DFT results

HSE06 predicts that Ir on Al's site in InAlP2 (P-4m2) has a dNN(Ir–P) at q = +2 of 2.27 angstrom, an Ir displacement from the ideal lattice site, charge state +2 of 0.00 angstrom, a dNN(Ir–P) at q = +1 of 2.29 angstrom, an Ir displacement from the ideal lattice site, charge state +1 of 0.11 angstrom, a dNN(Ir–P) at q = 0 of 2.30 angstrom and an Ir displacement from the ideal lattice site, charge state 0 of 0.24 angstrom.

r2SCAN predicts that the V_Ni–I complex in AlNi (Pm-3m) (I coordination: 8 Al + 6 Ni) has a net Bader charge of iodine of -1.28 e and a Bader atomic volume of iodine of 24.1 Å3.

HSE06 predicts that Cl on O's site next to N on O's site in α-Al2O3 (R-3c) (charge +1, spin 1/2, about C1 symmetry, nucleus: O with 4 Al at 1.86 to 2.00 Å, 2.64 Å from the atom with the most spin) has a Fermi contact hyperfine coupling a_iso of ¹⁷O of -15.3 MHz, an anisotropic part b of the ¹⁷O hyperfine interaction (A∥ = a_iso + 2b) of -6.75 MHz, an oxygen-17 quadrupole coupling constant (QCC) of 2.30 MHz, an electric field gradient asymmetry parameter of 0.47, a spin-up minus spin-down electron count in the atom's Voronoi cell of 0.038 electrons and a PAW-sphere s spin population of the atom of 0.002 electrons.

r²SCAN+rVV10 gives the reaction Zr* + 4 F* + 3 HI(g) → Zr vacancy + ZrFI3(g) + 3 HF(g) at a top Zr atom (originally bonded to 6 F) on amorphous-phase ZrF₄ (cell area 1.39 nm²) (remark: this method missed its lab check on which materials etch; one site of one small amorphous model) an overall reaction energy per removed atom of 3.86 eV.

HSE06 gives Cr on Hf's site in HfZrO4 (Pc) (polar orthorhombic phase, Hf and Zr in alternate (001) planes, charge +1, spin 1/2, about C1 symmetry, nucleus: O with 1 Cr at 1.61 Å, 1 Hf at 2.61 Å and 1 Zr at 2.70 Å, 1.61 Å from the atom with the most spin) (remark: may be spin-contaminated) a Np↑ − Np↓ in the atom's PAW sphere of -0.192 electrons.

HSE06-D3(BJ)//r²SCAN+rVV10 gives the etch step (*O)SiF3 + Cl(g) → *O• + SiClF3(g) (Cl• breaking the last Si-O back bond, from the Si side; once the site has reacted with 2 HF) on alpha-cristobalite SiO₂ (101) surface bearing 4.9 F per square nanometre (cell area 1.63 nm²) (remark: not checked against measurements) a product desorption energy of 0.38 eV.

r2SCAN gives F trapped at a vacancy of N in Nb2N (P-31m) (the lowest of the inequivalent N sites, F next to 6 Nb) a F vibrational energy ħω (lowest of three modes, frozen host lattice) of 32 meV, a second-lowest of the three local vibrational mode energies of F (host atoms fixed) of 32 meV and a highest vibrational mode energy ħω of F (host atoms fixed) of 35 meV.

HSE06 ΔSCF on r²SCAN geometries gives the silicon-vacancy pair (Si_{In}–v_{Ga}) in CuAu-I ordered GaInAs₂ (In and Ga in alternate (001) planes (the real alloy is mostly random), charge -2, atom: As with 1 Si at 2.36 Å, 1 Ga at 2.49 Å and 1 In at 2.63 Å, 2.4 Å from the defect) (remark: such values missed their lab check; one k-point can split like atoms by about 0.3 eV) an As 3d core-level binding energy shift from the defect-free crystal of -0.59 eV.

r2SCAN predicts that the V_C–F complex in Ti₂CN (I4₁/amd) (F neighboring 6 Ti, after a single N hop from its own site to one normally held by C, counting the energy to form the vacancy, F₂ gas as F source, removed C sent to its elemental reservoir) (remark: not checked against measurements) has a solution energy without ZPE correction of -2.76 eV and a dissolution energy including zero-point vibrational energy of -2.74 eV.

B2GP-PLYP-D3(BJ)//ωB97X-D3(BJ) gives gaseous Cr(CO)4(NMe3) (name: tetracarbonyl(trimethylamine)chromium) (remark: not checked against measurements; spin-contaminated) an EA_v of 0.76 eV, an EA_adiab of 0.82 eV and a vertical detachment energy of the anion of 1.22 eV.

PBEsol ΔSCF on r²SCAN geometries predicts that the aluminum-zirconium pair (Al_{In}–Zr_{In}) in bixbyite In₂O₃ (charge +1, on the In site with 6 O at 2.18 Å and the In site with 6 O at 2.13 to 2.23 Å, atom: Al with 6 O at 1.96 to 2.03 Å, part of the defect) (remark: such values missed their lab check, which had only other elements) has an Al 2p XPS chemical shift vs. Al on the In site (q = 0) of 0.33 eV.

RPBE//rev-vdW-DF2 predicts that SiH₃N(CH₃)₂ adsorbed on the mixed cobalt/silicon-terminated (100) face of CoSi already covered with 3.4 N(CH₃)₂ species per square nanometer (A = 1.17 nm²) (remark: the same calculation in rev-vdW-DF2 missed its lab check on clean surfaces; the layer rearranges into a higher form than its reference, and a lower one may exist; it may split as it lands; an adsorbed state may be short-lived) has an E_ads − E_ads(clean surface), positive if weaker of 1.55 eV.

RPBE//r²SCAN+rVV10 gives the reaction H2S → SH* + H* (dissociative adsorption) on clean GaAs(110) (surface supercell of 1.35 nm²) (remark: not checked against measurements) an E_ads before reaction (negative = bound) of -0.24 eV and an E(product) − E(separated reactants) of -0.32 eV.

r²SCAN+rVV10 predicts that scandium-doped HfO₂ in the polar Pca2_1 phase, Sc on 6.25% of cation sites with compensating V_O on 1.56% of O sites (ε = +1% (biaxial), (001) film, Hf₃₀Sc₂O₆₃ SQS supercell, uniform P reversal along the tetragonal-mediated path) (remark: not checked against measurements; the tetragonal structure is distorted) has an activation barrier for ferroelectric switching of 67.3 meV per formula unit, an energy offset of the reversed-polarization state from the starting state, without dopant migration of 5.8 meV per formula unit and a ½ΔP on switching, c-axis component of 47.1 μC cm⁻².

HSE06 on r²SCAN geometries predicts that a Zn atom (bonded to 4 O; 3.54 Å from the defect) at interstitial H (charge +1; as a hydroxyl; nearest metals Zn at 2.5 Å, Zn at 2.6 Å, In at 2.8 Å, In at 2.8 Å and In at 3.2 Å) in amorphous mixed oxide of indium, gallium and zinc in the atomic proportions 2:1:2 (remark: such values missed their lab check; a learned potential made the glass; includes a lasting rearrangement of the glass) has an electric quadrupole interaction constant C_Q(⁶⁷Zn) of 21.9 MHz.

RPBE//rev-vdW-DF2 predicts that the reaction TiCl4* → TiCl3* + Cl* on Al-terminated Al3Ti(110) precovered with 17.1 H per nm² (1.4 nm² cell) (remark: the search may have missed a lower arrangement of the layer; it binds differently on the clean surface) has an ETS(covered) − ETS(clean), both relative to the gas phase of 0.79 eV.